At the MACE-MPA-0 (machine-learned potential) level, Al₁₁RhTa₄ [No. 21] shows a ΔHf of -0.37 eV atom⁻¹.

At the DFT (PBE) level, CuMgSSe [No. 25] shows a ΔHf of -0.65 eV atom⁻¹.

At the EAM (force field) level, Fe4Pt [I4/mmm] shows an atomic volume of 11.7 A^3/atom.

According to DFT (PBEsol), ordered AlP₀.₂₅As₀.₅Sb₀.₂₅ [No. 160] (uniaxial strain ∥ [0001]: +1%, transverse dimensions constant) has a calculated lowest direct bandgap of 0.677 eV.

At the MACE-MPA-0 (machine-learned potential) level, ordered Mg₀.₅Zn₀.₅O [No. 8] (ordered Cm structure with 50% unlike-atom pairs) shows an atomic volume of 12.3 A^3/atom.

According to HSE06@PBE, a sheet of MgSn2O3 (+4% uniaxial strain along a shortest lattice vector, other dimensions held) has a calculated lowest direct bandgap of 3.297 eV.

According to rSCAN, a sheet of ScSbSeTe2 has a calculated lowest direct bandgap of 1.258 eV.

According to DFT (PBEsol), Ge2Sb2SeTe4 [Cm] (-1.5% biaxial strain in the (010) plane) has a strain energy of 3.872 meV atom⁻¹ and an average of the two in-plane principal stresses (tension taken as positive) of -1.503 GPa.

According to DFT (PBEsol), Ti4Si3Ge [P2/m] (+1.6% uniaxial strain along [001]) has an average DOS within approximately ±0.2 eV of the Fermi level of 0.526 states/eV per atom, a strain energy of 1.876 meV atom⁻¹ and an applied uniaxial stress (σ > 0 for tension) of 2.697 GPa.

According to SevenNet-0 (machine-learned potential), hexagonal MoP has an arithmetic mean of the Voigt and Reuss shear moduli of 69.63 GPa, a modulus of elasticity (Hill average) of 190.0 GPa, a single-crystal elastic constant C11 of 268.4 GPa, a single-crystal elastic constant C12 of 174.1 GPa, a single-crystal elastic constant C13 of 222.1 GPa and a single-crystal elastic constant C33 of 441.0 GPa.

At the PBE+D3 level, GaZn₂AgO₄ [No. 10] shows a calculated band-gap energy of 0.60 eV.

According to PET-OMat-S+D3(BJ) (machine-learned potential), ordered Ga₀.₆Al₀.₄Sb [No. 160] has an atomic volume of 28.9 A^3/atom.